[MoO₂(C₆H₅O₃)(OH)(H₂O)](aq) (distorted octahedral, singlet, ligand bound by 1 carbonyl O and 1 phenolic O; ligand, in any protonation state: maltolate) was studied in B3LYP-D4/C-PCM with no outer waters, where its max. harmonic vib. freq. equals 3828 cm^-1.
Within PBEsol ΔSCF on HSE06 geometries, a Ge atom (bonded to 1 H at 1.53 Å and 3 Ge at 2.40 to 2.43 Å; 2.3 Å into the Ge from the interface) in a stack of structural model 2 of GeO₂ on (001)-oriented Ge (remark: atoms' shifts narrowly missed their lab check; one small model of the interface) is found to have a ΔE_B(Ge 2p) referenced to the average line position inside the germanium of -0.15 eV, an initial-state contribution to the Ge 2p core-level shift relative to the mean line inside the Ge of -0.31 eV and a Ge 2p final-state shift vs. the mean BE inside the Ge layer of 0.16 eV.
the splitting of surface-bound SiH into hydrogen and silicon adatoms on the (111) face of rhodium already carrying 7.0 SiCl per square nanometer (periodic surface cell of 1.01 square nanometres) was studied in harmonic transition-state theory on RPBE//rev-vdW-DF2 (remark: the barrier may be too high, as the path starts above the reactants' lowest state; the layer rearranges into a higher form than its reference, and a lower one may exist), where its lg(k_fwd/s⁻¹) at 200 °C equals 2.6, its lg(k_fwd/s⁻¹) at 300 °C equals 4.5, its lg(k_fwd/s⁻¹) at 400 °C equals 5.8 and its log10(k_rev/s⁻¹) at 300 °C, per site at unit coverages equals 5.9.
A Zn atom (bonded to 5 O at 1.95 to 2.21 Å; 5.3 Å into the amorphous InGaZn4O7 from the interface) in a stack of a-Al₂O₃ on a-InGaZn₄O₇ was studied in PBEsol ΔSCF on HSE06 geometries (remark: atoms' shifts narrowly missed their lab check; one small model of the interface), where its Zn 2p XPS peak shift towards higher binding energy from the average position inside the amorphous InGaZn₄O₇ equals -0.12 eV, its initial-state contribution to the Zn 2p core-level shift relative to the mean line inside the amorphous InGaZn₄O₇ equals -0.20 eV and its final-state (relaxation) component of the Zn 2p chemical shift referenced to the mean peak position inside the amorphous InGaZn₄O₇ equals 0.08 eV.
the reaction CH3C(CH2)(CH3)N* → CH3C(CH2)CH3* + N* on Si-terminated tetragonal WSi2(112) was studied in RPBE//rev-vdW-DF2, where its reaction barrier measured from the adsorbed reactant equals 0.47 eV.
Within r²SCAN, an O atom (bonded to 2 In and 1 Ga; 3.89 Å from the defect) at an O vacancy (charge +2; the missing O was bonded to 3 In and 1 Zn; nearest metals In at 1.8 Å, Zn at 2.2 Å, In at 2.4 Å, In at 2.6 Å and Zn at 3.3 Å) in melt-quenched amorphous InGaZnO₄ (quench rate 270 K/ps) (remark: not checked against measurements; a learned potential made the glass; includes a lasting rearrangement of the glass; without the cell's charged background, about 0.2 eV higher per unit of positive charge; with the core hole its sign may differ) is found to have an initial-state O 1s binding energy relative to the average for oxygen in the defect-free film of -0.09 eV and an O 1s binding energy shift in the initial-state approximation, relative to the same atom without the defect of 0.38 eV.
An In atom (bonded to 6 O; 2.92 Å from the defect) at interstitial H (charge +1; as a hydroxyl; nearest metals In at 2.6 Å, In at 2.7 Å, In at 2.8 Å, In at 2.9 Å and In at 3.0 Å) in amorphous In-Ga oxide (In:Ga = 3:1) was studied in HSE06 on r2SCAN geometries (remark: such values missed their lab check, which had only other elements; a learned potential made the glass; includes a lasting rearrangement of the glass), where its indium-115 quadrupolar coupling C_Q equals -124 MHz.
a free-standing (001) slab of tetragonal (P42/nmc) HfO₂ with 7 cation layers (clean slab, indexed to a 3.6 × 3.6 × 5.2 Å bulk cell) was studied in r2SCAN+rVV10 (remark: not checked against measurements), where its ⟨d_M–O⟩ for surface μ_2-O equals 2.02 Å, its average Bader charge on surface O atoms bonded to 2 cations equals -1.26 e, its ⟨d_M–O⟩ for surface μ_4-O equals 2.24 Å, its average Bader charge on surface O atoms bonded to 4 cations equals -1.33 e, its ⟨d_M–O⟩ for surface μ_3-O equals 2.13 Å and its average Bader charge on surface O atoms bonded to 3 cations equals -1.33 e.
Within B2GP-PLYP-D3(BJ)//ωB97X-D3(BJ), the gas-phase dissociative ionization e⁻ + GeH2Me → GeH2 + CH3⁺ + 2 e⁻ (remark: not checked against measurements) is found to have a 0 K thermochemical threshold energy of 11.93 eV.
Within ωB97M-V//ωB97X-D3(BJ), the gas-phase dissociative electron attachment e⁻ + RuOCl → RuO + Cl⁻ (remark: not checked against measurements; a ground state's spin is unsure) is found to have a 0 K thermochemical threshold energy of 0.07 eV.
AlCl₃ + HCOOH → Al(HCOO)Cl₂ + HCl (gas-phase protonolysis) was studied in ωB97X-D3(BJ), where its r(Al–Cl) of the reacting bond in the first reactant equals 2.07 Å, its Mayer bond order of the first reactant's reacting aluminum–chlorine bond equals 1.27, its Hirshfeld partial charge on the Al atom of the first reactant equals 0.54 e, its second reactant's reacting H–O bond length equals 0.97 Å and its Mayer bond order (MBO) of the reactive H–O bond in the second reactant equals 0.95.
Within HSE, a vacancy of Si in Si2N2O [Cmc21] (net spin 0 μB at charge 0 and 1 μB at charge -1, in a metastable form at charge -1) (remark: one charge is never the lowest (negative U)) is found to have a generalized coordinate change ΔQ, charge states 0/-1 of 1.33 amu^½ Å and a maximum displacement of any atom between the q = 0 and q = -1 geometries of 0.12 Å.
C substituting for Al (CAl) in w-AlN (charge state -1, off-center C, free-carrier scattering neglected, defect concentration 1×10²⁰ cm⁻³, directionally averaged) was studied in PBEsol (partly with r2SCAN force constants) + T-matrix and Boltzmann transport (remark: the same calculation in r2SCAN missed its lab check on dopants that give free carriers; the defect's scattering is probably a little low), where its lattice thermal conductivity κ_L at 200 K equals 253 W/m-K, its lattice thermal conductivity κ_L at 400 K equals 122 W/m-K and its lattice thermal conductivity κ_L at 600 K equals 84.2 W/m-K.
CCO adsorbed on Mo(321) was studied in RPBE//rev-vdW-DF2 (remark: the same calculation in rev-vdW-DF2 missed its lab check), where its reaction energy to form it from the gases CH₄, H₂O and H₂ equals 2.46 eV.
The band of the symmetric C-H stretch of CH3 bonded to N (2 modes per cell) at the reacting site after the step O-H* + Mo(NtBu)2(NMe2)2 → O-Mo(NtBu)2(NMe2)* + HNMe2 on α-cristobalite SiO₂(101) slab bearing 4.9 single silanols (≡Si-OH) per square nanometer of surface (slab model with a cell area of 1.6 nm²) was studied in r2SCAN+rVV10 (remark: not checked against measurements; the product may have lower forms), where its infrared intensity per cell for polarization perpendicular to the surface equals 31 km/mol.
6.25 cat% Al-doped t-HfO₂ (P42/nmc) with charge-compensating vacancies on 1.56% of the oxygen sites and dopants filling, one after another, neighboring cation layers normal to the polar-phase b axis (Hf₃₀Al₂O₆₃ supercell, cell shape and volume relaxed to zero stress) was studied in r2SCAN+rVV10, where its density equals 10.142 g/cm³.